Formula  Space group  Case  Theory  Remark  net spin moment [μB per atom]
Ni₉Zn₃O₁₆  #5  -  r²SCAN  -  0.1
iron(III) niobate  #65  -  r²SCAN  not the ground state  0.8
KNiSi₂O₆  #15  -  PBE+U  -  0.1
HfTi₂TaO₈  #47  -  revTPSS  -  0.1
manganese phosphorus triselenide  #148  -  LDA+SOC  -  0.0
CoC₂N₂S₂  -  2D form, biaxial strain ε∥ = +3%  DFT-LDA  -  0.1
Fe₅CoSe₆  #164  under uniaxial strain of +1.5% in the [112̄0] direction, other dimensions fixed  GGA-PBE  -  1.1
Re₂CoSi  #216  using the Mn₂CoSi cell parameters  WC  -  0.3
AgCuCo₂F₆  #11  -  r²SCAN  -  0.0
D8₈ Mn₅Si₃  -  -  AM05  -  1.4
Ruddlesden–Popper bilayer strontium ruthenate  #139  -  optB88-vdW  -  0.3
Ta₂NbMoCo₈  #156  -1.6% [0001] uniaxial strain  GGA-PBEsol  -  0.4
ThGd  Pm-3m  -  GGA-PBEsol  not the ground state  3.6
Bi₂FeAlO₆  #12  -  SCAN  doubtful  0.2
La₂TiGaO₆  #148  -  GGA-PBE  -  0.1
VNbO₄  #115  -  SCAN  -  0.3